Crystal, System, Method, Remark, Result
α-cristobalite SiO2(101) surface with 4.9 single silanol groups per nm², "band of the antisymmetric Mo-Cl stretch of Cl bonded to Mo (one mode per cell) at the reacting site before the step O-MoCl4* + H2O → O-MoCl3(OH)* + HCl (earlier: MoCl5 binds at O-H and loses Cl as HCl), 1.6 nm² surface cell", rev-vdW-DF2, -, avg. bond length (stretching bonds) 2.253 Å
Ge(110) slab with H atoms on the remaining surface sites, "band of the Ge-H stretch of GeH bonded to three Ge (2 modes per cell) at the reacting site before the step Si2H6(g) → Si2H5* + H* (at two bonded surface atoms (bare Ge and bare Ge)), 1.4 nm² surface cell", PBEsol, -, avg. bond length (stretching bonds) 1.555 Å
clean Si0.25Ge0.75(001)-2×1, "band of the Si-H stretch of SiH3 bonded to Si (the lower in wavenumber of 2 such; one mode per cell) at the reacting site after the step Si2H6(g) → Si2H5* + H* (at the two atoms of one dimer (bare Si and bare Si)), 2.5 nm² surface cell", r2SCAN+rVV10, the product may have lower forms, avg. bond length (stretching bonds) 1.513 Å; Cartesian harmonic force constant k coupling the two atoms along their bond 13.2 eV/Å²
"HfO2(-111) (monoclinic, hydroxylated, terminal OH 2.3/nm², bridging OH 2.3/nm²)", "band of the O-H stretch of OH bonded to Hf (one mode per cell) at the reacting site before the step O-H* + Hf(OMe)4 → O-Hf(OMe)3* + MeOH, 1.3 nm² surface cell", PBEsol, -, avg. bond length (stretching bonds) 0.972 Å
Si(111) slab with H atoms on the remaining surface sites, "band of the symmetric Ge-H stretch of GeH3 bonded to Si (one mode per cell) at the reacting site after the step GeH4(g) → GeH3* + H* (at two neighbouring top atoms (bare Si and bare Si)), 1.2 nm² surface cell", rev-vdW-DF2, the product may have lower forms, avg. bond length (stretching bonds) 1.542 Å
clean Ru(0001) surface, "band of the antisymmetric C-H stretch of CH3 bonded to C (2 modes per cell) at the reacting site before the step Et* + H* → C2H6 (earlier: C2H6 dissociates at a bond to H), 1.0 nm² surface cell", r2SCAN+rVV10, -, avg. bond length (stretching bonds) 1.093 Å; Cartesian harmonic force constant k coupling the two atoms along their bond 30.0 eV/Å²
(0001) face of beta-Si3N4 carrying 6.0 NH2 sites and 6.0 NH sites per nm², "band of the symmetric N-H stretch of NH2 bonded to Si (2 modes per cell) at the reacting site after the step N-H* + Hf(NMe2)4 → N-Hf(NMe2)3* + HNMe2, 1.5 nm² surface cell", PBEsol, the product may have lower forms, avg. bond length (stretching bonds) 1.023 Å
OH-terminated α-Al2O3(0001) with 15.3 bridging OH nm⁻², "band of the O-H stretch of OH bonded to two Al (the higher in wavenumber of 2 such; 3 modes per cell) at the reacting site before the step O-H* + SiMe3Cl → O-SiMe3* + HCl, 1.4 nm² surface cell", HSE06-D3(BJ), -, avg. bond length (stretching bonds) 0.953 Å
clean Co(0001) surface, "band of the Co-S stretch of S bonded to C and three Co (mixed with the motion of the slab's own bonds; one mode per cell) at the reacting site after the step EtSH → SEt* + H* (EtSH dissociates at a bond to H), 0.8 nm² surface cell", r2SCAN+rVV10, the product may have lower forms, avg. bond length (stretching bonds) 2.189 Å; Cartesian harmonic force constant k coupling the two atoms along their bond 6.6 eV/Å²; relative contribution of the named vibration to the band 66 %
"Si0.5Ge0.5(100), with OH on each dimer's Si and H on its Ge, on alternate sides of the row", "band of the Ge-H stretch of GeH bonded to three Si (one mode per cell), 1.2 nm² surface cell", PBEsol, one random arrangement of the alloy, avg. bond length (stretching bonds) 1.551 Å
"NH2/H-terminated AlN(10-10) (one NH2 on each surface Al, one H on each surface N)", "band of the N-H stretch of NH bonded to Al and Hf (one mode per cell) at the reacting site after the step N-H* + Hf(NMe2)4 → N-Hf(NMe2)3* + HNMe2, 0.9 nm² surface cell", PBEsol, the product may have lower forms, avg. bond length (stretching bonds) 1.035 Å